When a (101)-oriented surface of tetragonal PdPb2 in I4/mcm, #140 (6.8 Å film) is calculated with DFT-LDA, the work function is 4.02 eV.